Simulation summary

Ga₂STe₂ in Cc / PET-OMat-S (machine-learned potential) / V/N 30 Å3/atom